{"formula": "reduced-density amorphous InGaZnO₄ (ρ = 5.53 g cm⁻³)", "case": "O atom (neighbours In at 2.09 Å (which has 6 O), In at 2.09 Å (6 O), In at 2.16 Å (6 O)), pristine, quenched model 3", "xc": "LAK ΔSCF on r2SCAN geometries", "remark": "not checked against measurements; a learned potential made the glass", "core-electron binding energy shift ΔCEBE of O 1s from the O mean in the defect-free film [eV]": -0.68}